crystal & case & method & remark & surface energy per unit area (mean of both faces, relative to the equally strained crystal) [J/m^2] & excess energy over the strain-free bulk monoclinic polymorph (P21/c) [meV per cation] & difference in vacuum energy level, positively poled face minus negatively poled face [eV] \\
\hline
substrate-free Hf$_{0.5}$Zr$_{0.5}$O$_2$ film 5 cation layers thick, cut parallel to the (111) plane of the non-polar Pbcn crystal & indexed on a 4.9 × 5.7 × 5.2 Å cell, Hf and Zr in alternate planes, at -1.5% biaxial strain, bare & PBEsol on r2SCAN+rVV10 geometries & not checked against measurements; it may have no barrier to the lower form; only metastable & 1.30 & 538.9 & 0.09 \\